clean monoclinic ZrO₂(1̄11), ordered monolayer of the thiol C11H22S (R-SH → RS* + H*, R = undec-10-enyl, H* on a surface anion), 4.51 molecules/nm², 2 per cell by BEEF-vdW on rev-vdW-DF2 geometries (remark: not checked against measurements; protons moved, so the layer isn't quite the equation's product) -> reaction energy per molecule relative to the uncoated surface and gas-phase molecules (negative = favorable) -1.15 eV
SiO₂ on a Si(001) substrate (model #3), Si dangling bond (backed by three Si, a centre of the Pb family) near the interface, 0.9 Å into the Si from interface 1, total charge 0, reaction: Si-H + H2O → Si-OH + H2 by HSE06 hybrid DFT (remark: one path at one site in one model; not checked against measurements) -> ΔETS relative to a lone neutral passivated DB and H₂O gas 1.57 eV, energy of the reaction end point, taking the isolated charge-neutral passivated site plus H₂O(g) as zero -0.19 eV
dimer-reconstructed Si(100)-(2×1) surface with each dimer atom capped by one F, etch step Br(g) → Br (on its neighbour Si), with the surface's Si-Si parted (the first reaction of Br• near the Si-Si dimer bond of (*Si)2(*SiF)SiF), 1.18 nm² surface cell by r2SCAN+rVV10 (remark: its electronic state is in doubt; other bonds change too; the etchant has already bound at the start; the saddle may be that of another motion; without the halogen atom's spin-orbit coupling) -> change in zero-point energy from the separated reactants to the transition state 0.00 eV
ZrSiO₄ in I4₁/amd, La_Zr-V_O associate, charge +2, spin 1/2, about C1 symmetry, nucleus: La with 7 O at 2.28 to 2.44 Å, part of the defect, 4.85 Å from the atom with the most spin by DD-PBE0 on HSE06 geometries (remark: the defect's images may have set the spin's place; the isotropic part lacks core polarization) -> ¹³⁹La isotropic hyperfine coupling constant 13.0 MHz, lanthanum-139 axial hyperfine parameter b (with A∥ = a + 2b) 7.53 MHz
solid Fe(C12H28N2)Cl2 (C12H28N2 has SMILES CN(CCN(C)C(C)(C)C)C(C)(C)C), molecular crystal, space group C2/c, Z = 2 in the primitive cell by r2SCAN-D4//rev-vdW-DF2 (remark: the same calculation in rev-vdW-DF2 missed its lab check on differences between like compounds) -> E_sub (no ZPE or thermal corrections) 134.8 kJ mol⁻¹, molar enthalpy of sublimation at T = 298 K, taken as the electronic sublimation energy minus 2RT 129.9 kJ mol⁻¹, D4 term of the sublimation energy excluding zero-point and thermal effects 63.8 kJ mol⁻¹
h-BN in P6₃/mmc, C_B-N_B associate, at the measured lattice, charge 0, spin 1/2, about C1 symmetry, nucleus: B with 3 N at 1.46 to 1.48 Å, 2.5 Å from the atom with the most spin by HSE06 hybrid DFT (remark: in a test radical the isotropic part was over 25% off the all-electron value) -> boron-11 hyperfine tensor eigenvalue closest to zero 9.03 MHz, intermediate-magnitude principal value of the ¹¹B hyperfine tensor 11.7 MHz, ¹¹B hyperfine tensor eigenvalue of largest magnitude 19.6 MHz, core-polarization contribution to the ¹¹B isotropic hyperfine coupling constant -4.37 MHz
hexagonal La₂O₃ in P3̄m1, Hf_La-Oᵢ associate, charge -1, C3 but nearly C3v symmetry, local vibrational mode: the highest of 4, an asymmetric Hf-O-O stretch by PBEsol at r2SCAN's lattice (remark: its lab check passed, but had no case like this; the structure may be metastable in r2SCAN) -> ω_harm 723 cm^-1
indium zinc oxide (amorphous, 5 In per 1 Zn), O atom (bonded to 4 In; 3.61 Å from the defect) at an O vacancy holding two H (charge +2; as one H on metal and a hydroxyl; the missing O was bonded to 3 In; nearest metals In at 2.0 Å, In at 2.3 Å, In at 2.7 Å, Zn at 2.8 Å and In at 3.5 Å) by HSE06 on r2SCAN geometries (remark: such values missed their lab check; a learned potential made the glass; the sign means little, as η is near 1) -> NQCC C_Q for ¹⁷O 3.16 MHz
amorphous indium zinc oxide (1:3 In:Zn) with one O replaced by Cl, on a fourfold-coordinated O site with Zn (1.95, 1.98, 2.01 Å) and In (2.22 Å) neighbors in the pristine host by r2SCAN meta-GGA (remark: a learned potential made the glass; not checked against measurements; one site in one model) -> Fermi level, counted upwards from the conduction band minimum, at which the ion takes two electrons and parts into a neutral O vacancy and a distant ion (charge +1) 1.14 eV
Al(CH₃) adlayer/Al-terminated D0₂₃-ZrAl₃(110), surface cell area 1.47 nm² by optB88-vdW//rev-vdW-DF2 (remark: not checked against measurements) -> mean reaction energy per adsorbate for forming the adlayer from Al(s), CH₄(g) and H₂(g), at 10.9 nm⁻² 0.43 eV
CH₂N(CH₂)CH₂CH₂N surface species on a Ni₂Al₃(101̄1) slab with aluminum termination by r2SCAN+rVV10//rev-vdW-DF2 (remark: the same calculation in rev-vdW-DF2 missed its lab check) -> formation energy relative to CH₄(g), NH₃(g) and H₂(g) 2.29 eV
(101) surface of α-cristobalite SiO₂ with NH₂ at a coverage of 4.9 nm⁻², Al atom (in C4H10AlO; bonded to O and C, and to 2 N of the surface) of the adsorbed product of the step N-H* + AlMe2(OiPr) → N-AlMe(OiPr)* + CH4, adsorption density 0.61 nm⁻² by HSE06 ΔSCF on r2SCAN+rVV10 geometries (remark: its lab check passed, but had no case like this; one of several forms of this termination; the surface is metastable, as it has a lower form; its calibration, in a metal, may not carry over; the product may have lower forms) -> Al 2p3/2 core-level binding energy (CLBE, from the surface's pre-adsorption vacuum level, aligned to one measured peak) 77.54 eV
NH₂(ads) on Rh(111) at a preadsorbed hfac coverage of 1.3 nm⁻², 1.57 nm² cell, hfac: hexafluoroacetylacetonate by RPBE//rev-vdW-DF2 (remark: the same calculation in rev-vdW-DF2 missed its lab check on clean surfaces) -> formation energy w.r.t. NH₃(g) + H₂(g) -0.02 eV
gaseous SiF2(NMe2), name: (dimethylamido)difluorosilicon by binary-encounter-Bethe (BEB) theory on G0W0 levels//ωB97X-D3(BJ) (remark: not checked against measurements) -> peak position of the electron-impact ionization cross section 85 eV
4H-SiC in P63mc, P on C's site next to vanadium (V, which isn't a vacancy) on Si's site, 4H polytype, charge +1, spin 1/2, on the quasi-cubic site of C and the quasi-cubic site of Si, about Cs symmetry, nucleus: Si with 4 C at 1.86 to 1.93 Å, 2.69 Å from the atom with the most spin, mean of 2 alike by r2SCAN on HSE06 geometries -> N↑ − N↓ in the atom's Voronoi cell 0.014 electrons
N abstraction from N₂O* to give NO* and N* on Mo(110) bearing 1.7 PhEt per nm², 1.75 nm² cell, PhEt: ethylbenzene by rev-vdW-DF2 (remark: this method missed its lab check on clean surfaces' barriers; the search may have missed a lower arrangement of the layer; the clean surface's cell may differ in width; the clean surface's value is doubtful) -> TS energy shift, covered minus clean surface, gas-referenced -0.08 eV
ordered In₀.₅Al₀.₅P in P4̄m2, Pdᵢ defect by HSE06 hybrid DFT (remark: a lower state may be missing; less sure for a partly filled d or f shell; a charge may not be stable; this method missed its lab check) -> (0/+) level relative to the valence band maximum 0.10 eV, (0/+) level's depth below the conduction band minimum 2.16 eV
LaF₃(0001) slab, reaction La(OH)2* + F* → La vacancy + LaF(OH)2(g) at a top La atom (originally bonded to 9 F), 1.33 nm² surface cell by r2SCAN+rVV10 (remark: not checked against measurements) -> E_des of the etch product 6.52 eV
reaction AlH3(N(CH3)3)* → AlH3* + N(CH3)3* on Al-terminated RuAl(100) precovered with 2.5 acac per nm², 1.61 nm² cell, acac: acetylacetonate by harmonic transition-state theory on r2SCAN+rVV10//rev-vdW-DF2 (remark: the same calculation in rev-vdW-DF2 missed its lab check on clean surfaces' barriers; the barrier may be too high, as the path starts above the reactants' lowest state; may be too fast, as any rise to the separated fragments isn't counted) -> decadic logarithm of the forward rate coefficient in s⁻¹ at 200 °C 4.1, decadic logarithm of the forward rate coefficient in s⁻¹ at 300 °C 5.8, decadic logarithm of the forward rate coefficient in s⁻¹ at 400 °C 7.0, log10(reaction probability per collision from the gas) at 300 °C, site blocking by the layer ignored 0.0
amorphous oxide with a metal composition of In:Ga:Zn = 5:1:3, Zn atom (bonded to 4 O at 1.92 to 2.04 Å) (the 3rd highest in coupling of 3 such), undefected host, quenched structure no. 5 by r2SCAN meta-GGA (remark: such values missed their lab check; a learned potential made the glass) -> ⁶⁷Zn quadrupolar coupling constant C_Q -20.8 MHz, quadrupole asymmetry parameter η 0.34
gaseous Mo(CO)5(NMe3)⁻, doublet, in loosely held pieces, anion of: pentacarbonyl(trimethylamine)molybdenum by ωB97X-D3(BJ) -> shortest Mo–C distance 1.938 angstrom, interatomic distance d(Mo-N) 4.539 angstrom
unfunctionalized NiAl(110), ordered monolayer of the amine C6H7N (R-NH2 → RNH2*, R = phenyl) by BEEF-vdW on rev-vdW-DF2 geometries (remark: not checked against measurements; a small difference, which magnifies errors) -> incremental reaction energy per added molecule (3.46 → 4.33 nm⁻², negative if exothermic) -0.1 eV
HfO2 in Pca21, Lu on Hf's site, charge 0, spin 1/2, about C1 symmetry, nucleus: O with 2 Hf at 2.03 to 2.14 Å and 1 Lu at 2.43 Å, 2.34 Å from the atom with the most spin by PBEsol on HSE06 geometries (remark: a lower, rearranged state exists; the defect's images may have set the spin's place; the electron may be partly the host's own) -> a_iso(¹⁷O) -22.9 MHz, electron–nuclear dipolar coupling constant T for ¹⁷O (A∥ = A_iso + 2T) -54.1 MHz, ¹⁷O CQ -5.48 MHz, N↑ − N↓ in the atom's Voronoi cell 0.352 electrons
AlCl₃* dissociation to AlCl₂* and Cl* on the Al/Rh-terminated RhAl(110) surface with 15.8 preadsorbed Rh atoms per nm², surface cell area 1.01 nm² by rev-vdW-DF2 (remark: this method missed its lab check on clean surfaces' barriers; an adsorbed state may be short-lived) -> activation energy (Ea) relative to the adsorbed reactant state 0.10 eV
hafnon (HfSiO₄), F_O-N_O associate, charge 0, atom: Si with 1 N at 1.62 Å, 2 O at 1.62 Å and 1 F at 1.72 Å, 1.6 Å from the defect by r2SCAN ΔSCF (remark: such values missed their lab check; the frozen core may make Si's shifts 10 to 20% too large) -> Si 2p XPS chemical shift relative to the defect-free host -0.14 eV, initial-state term of ΔEB(Si 2p) (defective minus perfect crystal) 0.00 eV, core-hole screening component of the silicon 2p XPS chemical shift vs. the defect-free crystal -0.14 eV
[Ru(C₂H₈N₂)₂(H₂O)₂]2+ cation in aqueous media, octahedral, singlet, ligand bound by 4 amine N; ligand, in any protonation state: ethylenediamine by B3LYP-D4/C-PCM with no outer waters -> shortest amine N–Ru bond 2.096 angstrom, longest Ru–amine N bond length 2.146 angstrom, Ru–OH2 bond length 2.211 angstrom
gaseous Si(iPr)Cl3, name: trichloro(isopropyl)silane by binary-encounter-Bethe (BEB) theory on G0W0 levels//ωB97X-D3(BJ) (remark: not checked against measurements) -> electron-impact ionization rate constant (Maxwellian EEDF, Te = 2 eV) 3.1e-16 m³/s, electron-impact ionization rate constant (Maxwellian EEDF, Te = 3 eV) 3.3e-15 m³/s, electron-impact ionization rate constant (Maxwellian EEDF, Te = 5 eV) 2.5e-14 m³/s, electron-impact ionization rate constant (Maxwellian EEDF, Te = 10 eV) 1.4e-13 m³/s
amorphous Ga-Zn oxide (Ga:Zn = 1:1), Ga atom (bonded to 4 O; 2.58 Å from the defect) at interstitial H (charge +1; as a hydroxyl; nearest metals Zn at 2.3 Å, Ga at 2.6 Å, Ga at 2.6 Å, Zn at 2.6 Å and Zn at 2.7 Å) by HSE06 on r2SCAN geometries (remark: such values missed their lab check; a learned potential made the glass) -> gallium-71 quadrupolar coupling C_Q -14.3 MHz
reaction MoHCp2* → MoH(Cp)* + (Cp)* on Mo/Si-terminated tetragonal MoSi2(110) by RPBE//rev-vdW-DF2 -> activation energy (Ea) relative to the adsorbed reactant state 0.46 eV
amorphous oxide with a metal composition of In:Ga:Zn = 2:3:1, O atom (bonded to 1 In, 1 Ga and 1 Zn; 2.51 Å from the defect) at an O vacancy holding one H (charge -1; as H on metal; the missing O was bonded to 1 In, 1 Ga and 1 Zn; nearest metals In at 1.8 Å, Zn at 2.1 Å, Ga at 2.3 Å, In at 3.2 Å and In at 3.3 Å) by HSE06 on r2SCAN geometries (remark: such values missed their lab check; a learned potential made the glass; it may ionize in a larger cell; metals trap two of the electrons, and in HSE06 such forms are almost never as stable as charge +1; includes a lasting rearrangement of the glass; the sign means little, as η is near 1) -> NQCC C_Q for ¹⁷O -3.52 MHz
near-interface N vacancy with incorporated F in the Si₃N₄/Si(001) stack, at a depth of 3.7 Å in amorphous Si₃N₄ from interface 1 by HSE06 hybrid DFT (remark: one site in one model) -> net spin polarization N↑ − N↓ in charge state +2 0.00 μ_B, shortest bond length of the F atom, to Si, charge state +2 1.772 angstrom, partial charge of the fluorine atom from intrinsic atomic orbitals, charge state +2 -0.45 e
Zn₂SnO₄ (P₄₁₂₂) with 6.25% Mo substitution for Zn (1.5×10²¹ cm⁻³), dopants: neutral and periodic, site neighbors: 6 O, lattice: undoped r2SCAN, SOC: off by r2SCAN meta-GGA (remark: the same calculation in HSE06 missed its lab check) -> Burstein–Moss shift of the undoped host at the same electron concentration in the rigid-band approximation 1.375 eV, rigid-band conductivity effective mass of the pure host at the same free-electron density 0.471 mₑ, unscreened free-carrier plasma energy from rigid filling of the undoped host's conduction bands to the same electron concentration 2.13 eV